- C at the bcc Mo Σ13 (431)[-111] symmetric tilt boundary, 1.01 nm² per solute atom: RPBE (remark: the same calculation in r2SCAN missed its lab check) E_seg at the most stable segregation site, relative to an interstitial site in bulk Mo (negative if bound) -1.56 eV